Calculated properties

NbAs (space group I41md) (at 5 GPa) was studied in DFT (PBEsol), where its VRH shear modulus G equals 100.7 GPa, its Hill Young's modulus EH equals 258.5 GPa, its elastic stiffness c11 equals 319.3 GPa, its elastic stiffness c12 equals 177.2 GPa, its elastic stiffness c13 equals 141.3 GPa and its elastic stiffness c33 equals 257.1 GPa.

AlRuTi (space group I4mm) was studied in r2SCAN meta-GGA, where its lowest optical-branch frequency at the BZ center (negative for an imaginary mode) equals 223.3 cm-1.